First-principles data

crystal, symmetry, system, method, result
Al2BiAs, "I-42d, #122", -, r2SCAN+rVV10, bulk modulus B 60 GPa
Bi2SeS2, "Pnma, #62", (100) facet, r2SCAN+rVV10, ionization potential 5.71 eV
double perovskite LiLa2NbO6, -, -, Boltzmann equation in r2SCAN+U, "wave-like tunneling fraction of the lattice thermal conductivity at 300 K from the Boltzmann transport equation with r2SCAN+U 24.74 %; κL,max/κL,min at 300 K from the r²SCAN+U phonon BTE 1.39; minimum over directions of the lattice thermal conductivity κl at 300 K from Boltzmann transport using r2SCAN with a Hubbard U correction 1.63 W/(m·K); mean relative phonon linewidth at 300 K (BTE, r2SCAN+U) 5.38 %; κl,avg at T = 300 K from r²SCAN+U 2.00 W/(m·K)"
CaGa2Te4, "Cccm, #66", (011) facet, DFT (r2SCAN), ionization potential 5.77 eV